SiH3SiHSiH3 adsorbed on Si/Ti-terminated Ti5Si3(0001)
functional: rev-vdW-DF2
remark: the program warned about an electronic state
shortest interfacial Si–Ti bond, adsorbate Si to surface Ti: 2.55 angstrom
shortest interfacial H–Ti bond, adsorbate H to surface Ti: 2.00 angstrom
longest intra-adsorbate Si-H bond length: 1.57 angstrom
intramolecular Si–Si bond length of the adsorbed species: 2.32 angstrom